First-principles data

PBE predicts that a sheet of InS has a min. optical phonon freq. at Γ (imag. as negative) of 41.64 1/cm.
PET-OMat-S+D3(BJ) (machine-learned potential) gives Bi3TeSe2 in P-3m1 a volume of 30.7 A^3/atom.
r2SCAN gives CsKCdSe2 in P-4m2 a hole eff. mass (directional harmonic avg.) of 1.282 mₑ, a Voigt–Reuss–Hill shear modulus of 8.26 GPa, a polycrystalline Young's modulus (Hill) of 22.41 GPa, a second-order elastic constant C11 of 36.10 GPa and a second-order elastic constant C12 of 20.02 GPa.
PBE predicts that Cu3MgS4 in P4mm (12 GPa) has a calculated band gap of 0.00 eV.